Computed values

compound	symmetry	case	functional	remark	surface formation energy [J/m²]
La₃Al₂O₇ (215)	I4/mmm	-	r²SCAN+rVV10	-	1.57
TaCrGe (101̄1)	P6̄2m	-	DFT-r2SCAN	-	2.18
Sr₄Ti₃Nb₂O₁₅ (011̄5)	R3̄m	-	DFT-r2SCAN	-	1.10
La₂Rh₃CuGe₄ (102)	P4̄m2	-	DFT-r2SCAN	-	1.22
ordered Na₂.₇₅Li₀.₂₅AlF₆ (022̄1)	R3̄	-	DFT-r2SCAN	-	0.53
Ta₆O (112)	C2/c	-	DFT-r2SCAN	-	2.48
AgZn₂InSe₄ (110)	I4̄	-	r²SCAN+rVV10	-	0.79
ZnInON (112̄0)	P3m1	-	DFT-r2SCAN	-	1.22
YScZr₂N₄ (001)	P4/mmm	-	DFT-r2SCAN	-	1.26
KNa₃InGa₃BiSb₁₅ (001)	Pm	-	r²SCAN+rVV10	-	0.48
Tl₄(TeO₃)₃ (101̄0)	R3	-	DFT-r2SCAN	perhaps lowered by a distortion	0.26
Be₃TeSe₂ (100)	Imm2	-	r²SCAN+rVV10	-	0.61
ScTi₂N₃ (103)	Immm	-	DFT-r2SCAN	-	1.45
CsCd2InTe4	P3121	(10-12) surface	DFT-r2SCAN	-	0.23
In5SnO8	F-43m	(111) surface	r²SCAN+rVV10	-	0.51
SrLaNb2O3N3	P1	(100) surface	DFT-r2SCAN	-	1.30
Zr₄Au₂B (111)	Fd3̄m	-	DFT-PBEsol	-	1.74
Cu₄Si₅S₈ (211)	I4̄m2	-	DFT-r2SCAN	may be polar	0.56
ScHfPt₆ (110)	Fm3̄m	-	DFT-r2SCAN	-	2.34
Nb₁₃Ge₃ (331)	Fm3̄	-	DFT-r2SCAN	-	2.35
Cs₂Te₂S (221)	Pnma	-	r²SCAN+rVV10	perhaps lowered by a distortion	0.31
Bi₃Rh₃O₁₁ (101̄2)	P3̄m1	-	DFT-r2SCAN	-	0.93
Mo₃C₂ (011)	Pmn2₁	-	DFT-r2SCAN	-	2.62
anatase HfO₂ (102)	-	-	DFT-r2SCAN	-	1.36
SrBi₂O₆ (0001)	P3̄1m	-	r²SCAN+rVV10	-	0.87
Cu₆Be₂Si₃ (011)	Ibam	-	DFT-r2SCAN	perhaps lowered by a distortion	0.68
Ba₃MgTe₂S₃ (101̄0)	P6₃/m	-	r²SCAN+rVV10	-	0.38
BaIr₂As₂ (001)	I4/mmm	-	DFT-r2SCAN	-	0.59
LaCuO₃ (302̄)	P2₁/c	-	r²SCAN+U	-	0.75
BiAlTe (312)	Pnma	-	r²SCAN+rVV10	-	0.60
Rb2Zn2As2Br	I4/mmm	(112) surface	DFT-r2SCAN	-	0.31
BePO₂N (110)	Cc	-	DFT-r2SCAN	may be polar	1.74